First-principles data

CaLa5Au6 (C2/m) was studied in PBEsol, where its density of states within about 0.4 eV of the Fermi level equals 0.848 states/eV per atom.

Within HSE06, the Ca-Mg-Al compound Ca3Mg2Al (Cmmm, orthorhombic) is found to have a density of states within about 0.4 eV of the Fermi level of 0.599 states/eV per atom.